DFT results

gas-phase reaction HfCp2F2 → HfCp2F + F; a collision-limit estimate on r2SCAN-D4//PBE0-D3(BJ) (remark: not checked against measurements); log10 of the upper limit to the high-pressure-limit rate constant (s⁻¹) at 200 °C: -49.2; log10 of the upper limit to the high-pressure-limit rate constant (s⁻¹) at 300 °C: -37.6; log10 of the upper limit to the high-pressure-limit rate constant (s⁻¹) at 400 °C: -29.5
adsorbate-free Cu(111) surface, ordered monolayer of the thiol C7H8S (R-SH → RS* + ½ H2, R = benzyl), 2-molecule cell, 4.55 molecules/nm²; rev-vdW-DF2 (remark: not checked against measurements); φ (uncoated substrate): 5.07 eV
reaction NiCl₂(a) → NiCl(a) + Cl(a) on δ-Ni₂Si(100), Ni termination, b < a < c axis convention; RPBE//rev-vdW-DF2; E_TS − E_IS, with the adsorbed reactant as initial state: 0.22 eV; apparent activation energy relative to the gas-phase reactant: -2.52 eV
otherwise H-covered Si(001)-2×1, band of the antisymmetric deformation of SiH3 bonded to Si (4 modes per cell) at the reacting site after the step Si2H6(g) → SiH3* + SiH3* (at the two atoms of one dimer (bare Si and bare Si)), 2.4 nm² cell; GGA-PBEsol (remark: not checked against measurements; the product may have lower forms; rough, from few k-points); IR intensity per cell summed over both in-plane directions: 250 km/mol
Ru(0001) (clean surface), HfI4 adsorbed on a full inhibitor layer of acetylacetone (enol) (bound by Hacac → C5H7O2* + ½ H2; 2.5 per nm²), simulation cell cross-section 1.57 nm²; transition-state theory on rev-vdW-DF2//r2SCAN+rVV10 (remark: not checked against measurements; with estimated vibrations); molecular desorption activation energy from the local Arrhenius slope at 250 °C: 0.54 eV; lg(k_des/s⁻¹), molecular desorption, T = 150 °C: 11.3; lg(k_des/s⁻¹), molecular desorption, T = 250 °C: 12.6
neutral Ca atom interacting with a neutral Ta atom in vacuum, lowest state found, head-on (180° c.m. scattering), c.m. energies; scalar-relativistic MP2 (remark: not checked against measurements); distance of closest approach at 300 eV: 0.838 Å; distance of closest approach at 1000 eV: 0.608 Å; distance of closest approach at 3000 eV: 0.433 Å
rhombohedral Sb2Te3 (R-3m), Ge on Te's site, on the 6c site with 3 Sb neighbours at a mean 3.00 Å, in the growth that favours it most, with chemical potentials relative to the elements of 0 eV for Ge and -0.22 eV for Te; r2SCAN+rVV10 with HSE06 band edges (remark: an unsure finite-size correction; not checked against measurements); defect formation energy at the valence band maximum (q = -2): 1.12 eV; defect formation energy at mid-gap: 0.69 eV
Rh (Fm-3m, no. 225), surface step with line direction [010] on the (100) plane, unreconstructed, monatomic step, from vicinal (501), terrace width 9.4 Å; LDA on rescaled PBEsol geometries (remark: the same calculation in r2SCAN+rVV10 missed its lab check); step energy per repeat unit along the edge: 503 meV; formation energy per unit length of step edge: 133.9 meV/Å
gas-phase reaction Si(SiH3)Cl3 → SiCl3 + SiH3; a collision-limit estimate on ωB97M(2)//PBE0-D3(BJ) (remark: not checked against measurements); log10 of the upper limit to the high-pressure-limit rate constant (s⁻¹) at 200 °C: -17.5; log10 of the upper limit to the high-pressure-limit rate constant (s⁻¹) at 300 °C: -11.3; log10 of the upper limit to the high-pressure-limit rate constant (s⁻¹) at 400 °C: -6.9
HF adsorbed on fluorinated β-Ga₂O₃(010) with 2.9 terminal and 8.7 bridging F per nm², molecular adsorption, coverage 0.73 nm⁻²; r2SCAN+rVV10 (remark: not checked against measurements; the surface is metastable, as it has a lower form); binding energy to the surface (negative if bound): -1.37 eV
reaction GaH(OH₂)(g) → Ga(OH₂)(g) + H(g); CCSD(T)//ωB97X-D3(BJ) (remark: not checked against measurements); BDE at 0 K: 2.87 eV
a-Al₂O₃ functionalized with OH at 7.2 groups/nm², C atom (bonded to 3 H and C) of intact adsorbed RuCpEt(CO)2, θ = 0.90 nm⁻²; r2SCAN+rVV10 (remark: one small patch, and a learned potential made the glass; the surface is metastable, as it has a lower form); smallest bonded C–H distance: 1.09 Å; longest C–H bond length: 1.10 Å; C-C bond distance: 1.52 Å; height along the surface normal, measured from the adsorbate-free slab's topmost heavy atom: 1.2 Å